According to PBEsol, TiZr3Mo2C3 (space group P3m1) has an E_form of -0.5 eV atom⁻¹.
According to r2SCAN, KAlGeO4 (space group I-4) has an E_form of -2.4 eV atom⁻¹.
According to HSE06, BaAl2S2Se2 (space group Cccm) has an E_form of -1.6 eV atom⁻¹.
According to r2SCAN, NaCaAsO4 (space group I-4) has an E_form of -2.2 eV atom⁻¹.